Computed values

the reaction CCHCHCCCHCHC* → CHCHCCCHCHC* + C* on Ir(100) was studied in rev-vdW-DF2 (remark: not checked against measurements), where its reaction energy (each species adsorbed separately) equals -0.45 eV.
hafnium-doped Ga2O3 in the α (R-3c) phase (Hf on 3.12% of Ga sites, 1.3×10²¹ Hf atoms per cm³) (periodically doped with neutral impurities, r2SCAN cell parameters from before doping, excluding SOC) was studied in HSE06 on r2SCAN geometries (remark: not checked against measurements), where its Fermi level above the conduction band edge (undoped host with as many electrons in rigid bands) equals 1.294 eV and its density of states at the Fermi level (undoped host with as many electrons in rigid bands) equals 1.9e+21 per eV per cm³.
Within r2SCAN+rVV10, hexafluoroacetylacetone (enol) adsorbed on bare Ta(110) (coverage 0.81 per nm², intact) (remark: this method missed its lab check) is found to have an adsorption energy (negative if bound) of -4.71 eV.
An ordered monolayer of the carboxylic acid C7HF5O2 (R-COOH → RCOO* + ½ H2, R = pentafluorophenyl) on bare RuAl(110) surface was studied in rev-vdW-DF2 (remark: this kind of calculation missed its lab check; r2SCAN+rVV10's magnetism here may be an artefact), where its packing density with the lowest energy per molecule (out of 2.66, 3.19 and 3.99) equals 3.99 molecules/nm².
Dissolved Pd in ZrN (space group Fm-3m) (rich limits set by the pure elements or spontaneous vacancies, ignoring other compounds) was studied in optB86b-vdW on r2SCAN geometries (remark: the same calculation in r2SCAN missed its lab check), where its equilibrium activation energy of diffusion by N vacancies, from its most stable site (Zr-rich) equals 3.38 eV and its equilibrium activation energy of diffusion by N vacancies, from its most stable site (N-rich) equals 10.14 eV.
Within HSE06 on r2SCAN+rVV10 geometries, polar orthorhombic (Pca21) Hf0.5Zr0.5O2 with Se on 1.56% of the anion sites (stress-free, one quasi-random Hf16Zr16O63Se cell, uniform polarization reversal with oxygen crossing the cation planes, through Pbcm) is found to have a computed band gap (at the transition state) of 4.37 eV.
Ag in place of one Si atom 0.4 Å below the Sc-terminated ScSi(010) surface (axes c < a < b) was studied in rev-vdW-DF2, where its height of Ag above the clean surface's top atoms equals -0.19 Å, its displacement of Ag from the lattice site equals 0.20 Å, its distance from Ag to the nearest Si equals 2.59 Å, its distance from Ag to the nearest Sc equals 2.76 Å, its Bader charge of Ag equals -1.37 e and its largest displacement of a host atom equals 0.07 Å.
CH3O adsorbed on the Rh(211) surface precovered with 9.4 × 10^14 CO/cm² (surface cell area 1.07 nm²) was studied in rev-vdW-DF2, where its shortest bond from adsorbate O to surface Rh equals 2.04 Å, its C-H bond length within the adsorbate equals 1.10 Å and its C-O bond length within the adsorbate equals 1.44 Å.
Within GGA-PBEsol, the band of the scissor of CH2 bonded to C and two Mo (one mode per cell) at the reacting site after the step Et* → CH2=CH2* + H* (earlier: Et is adsorbed alone) on bare Mo(110) surface (cell area 1.1 nm²) (remark: such values missed their lab check in r2SCAN+rVV10; the product may have lower forms) is found to have a harmonic wavenumber of 1336 cm-1.
the aqueous reaction GeF3-OSi(OH)3 + HCl (Ge–O cleavage, Ge silicate cluster model) (associative mechanism, not the lowest pathway located, 3 additional explicit waters, preformed etchant complex at 1 mol/L) was studied in LC-ωPBE-D3(BJ)/SMD//B3LYP-D4 (remark: this method missed its lab check; rough, as a constrained structure stands in for a saddle), where its Gibbs energy barrier at 25 °C (largest rise from the reactants or any minimum reached first) equals 28.3 kJ/mol.
Within PBEsol on HSE06 geometries, Rh on Hf's site in monoclinic HfO2 (space group P21/c) (charge 0, spin 1/2, about C1 symmetry, nucleus: O with 3 Hf at 2.08 to 2.13 Å, 2.67 Å from the atom with the most spin) is found to have an isotropic ¹⁷O hyperfine coupling a of -16.3 MHz, an axial ¹⁷O hyperfine coupling b (A∥ = a + 2b) of -12.9 MHz, a quadrupole coupling eQVzz/h of ¹⁷O of 0.53 MHz and a net spin on the atom (in its Voronoi cell) of 0.084 electrons.
The band of the Zr-O stretch of OH bonded to Zr (mixed with the motion of the slab's own bonds; one mode per cell) at the reacting site after the step Zr-O-H* + HfCl4 → Zr-O-HfCl3* + HCl (earlier: ZrCl4 binds at O-H and loses Cl as HCl, then H2O replaces the grafted group's Cl with OH, releasing HCl (three times)) on hydroxylated α-cristobalite SiO2(101) (single silanols, 4.9 OH/nm²) (cell area 1.6 nm²) was studied in r2SCAN+rVV10 (remark: such values missed their lab check in r2SCAN+rVV10; the product may have lower forms; less sure, as it couples to atoms that were held), where its harmonic wavenumber equals 644 cm-1 and its harmonic wavenumber with D in place of H equals 627 cm-1.
Within DD-PBE0 on HSE06 geometries, a germanium–aluminum defect pair (Ge_La–Al_La) in hexagonal lanthanum oxide (charge 0, spin 1/2, about C1 symmetry, nucleus: Ge with 3 O at 1.80 to 1.83 Å, part of the defect and with the most spin) (remark: this charge is never the stable one; the isotropic part lacks core polarization) is found to have an isotropic ⁷³Ge hyperfine coupling a of -554 MHz and an axial ⁷³Ge hyperfine coupling b (A∥ = a + 2b) of -19.4 MHz.
Within r2SCAN ΔSCF on r2SCAN+rVV10 geometries, a Cl atom (bonded to W) of intact adsorbed WCl5 on clean (100) facet of the cubic polymorph of TaN (distorted structure) (at a coverage of 0.65/nm²) (remark: its lab check passed, but had no case like this; the thin slab distorts; the surface is metastable, as it has a lower form; the slab is probably too thin, so it may be 0.4 eV off) is found to have a core-level Cl 2p3/2 binding energy (from the Fermi level, calibrated to one measured line) of 197.64 eV.
Vanadium replacing germanium in α-germanium selenide was studied in HSE (remark: this method missed its lab check), where its only stable charge equals 0.00 e.
a single Sn adatom on monolayer 1T-PtS2 was studied in HSE06+D3(BJ)//r2SCAN+rVV10 (remark: the same calculation in r2SCAN+rVV10 missed its lab check on metal adatoms; the program warned about an electronic state), where its adsorption energy from the free atom (negative if bound) equals -1.738 eV.
Within HSE06 on r2SCAN geometries, Ru interstitial at the interstitial-type Frank partial dislocation in Si (silicon) (space group Fd-3m, #227) (Burgers vector 1/3⟨111⟩, line along ⟨110⟩, fault plane (111), core structure: 5/7 ring, with every atom fourfold, one defect per 15.4 Å of line) (remark: the same calculation in r2SCAN missed its lab check) is found to have a binding energy to the dislocation (positive if they attract, charge 0) of 1.14 eV.
Within DD-r2SCAN, Si on C's site next to interstitial N in 4H-SiC (space group P63mc) (in its lowest form at each charge) (remark: not checked against measurements) is found to have a lowest principal value of the elastic dipole (positive if it expands the crystal) (charge +1, Fermi level at the valence band top) of 6.4 eV, a middle principal value of the elastic dipole (positive if it expands the crystal) (charge +1, Fermi level at the valence band top) of 29.3 eV and a highest principal value of the elastic dipole (positive if it expands the crystal) (charge +1, Fermi level at the valence band top) of 44.4 eV.
Cl-doped GaN (P63mc, 2.78% of N sites substituted, 1.2×10²¹ cm⁻³) (periodically doped with neutral impurities, r2SCAN cell parameters from before doping, excluding SOC) was studied in HSE06 on r2SCAN geometries (remark: not checked against measurements), where its Fermi level above the conduction band edge (undoped host with as many electrons in jellium) equals 1.899 eV.
the transformation of surface-bound Hf(NH)I4 into surface-bound Hf(HI)NI3 on the hafnium/nitrogen-terminated (100) face of HfN was studied in harmonic transition-state theory on optB88-vdW//rev-vdW-DF2 (remark: the same calculation in rev-vdW-DF2 missed its lab check on barriers; the path's real top is probably higher; only an estimate, as no saddle converged), where its log10 of the forward rate constant in s⁻¹ (200 °C) equals -7.3, its log10 of the forward rate constant in s⁻¹ (300 °C) equals -3.7, its log10 of the forward rate constant in s⁻¹ (400 °C) equals -1.1 and its log10 of the backward rate constant in s⁻¹ (300 °C) equals 12.6.
Zirconium replacing aluminum (Zr_Al) in ordered In0.5Al0.5P (space group P-4m2, #115) (dopant-favourable growth limit, (Δμ_Zr, Δμ_Al) = (-2.99, -1.35) eV with respect to the elements) was studied in r2SCAN with HSE06 band edges + a polaron self-interaction correction (remark: not checked against measurements), where its formation energy with Fermi level at valence band top (charge 0) equals 2.38 eV.
The reaction Al* + 3 F* + 2 CH3COOH(g) → Al vacancy + AlF(CH3COO)2(g) + 2 HF(g) at a top Al atom (originally bonded to 6 F) on six-coordinate site of α-AlF3(01-12) (1.92 nm² surface cell) was studied in r2SCAN+rVV10 (remark: this method missed its lab check on which materials etch), where its overall reaction energy per atom removed equals 5.31 eV.
O_i near the a-HfO2/a-InGaZnO4 interface (0.7 Å into the amorphous InGaZnO4 from interface 1, bonded to 1 In + 1 O at charge +1, bonded to 1 Ga + 1 In + 1 Zn at charge -2, Fermi level at the VBM of amorphous InGaZnO4, against O2 molecules) was studied in r²SCAN (remark: one site in one model; the defect moves or rebonds away from this site; its depth differs with its charge; not checked against measurements), where its formation energy (charge -1) equals 2.42 eV.
Within TASK, V_Si near the interface in SiO2/4H-SiC model 3, with SiO2 on both polar faces (SiO2/4H-SiC(0001) (Si face) interface 1, site in the 4H-SiC 5.8 Å from the interface, 4 C neighbours) (remark: one site in one model; a metastable level in HSE06; the defect moves or rebonds away from this site; includes a wider rearrangement of the stack; the same calculation in HSE06 missed its lab check) is found to have a transition level above valence band of 4H-SiC (+1/-1) of 1.48 eV.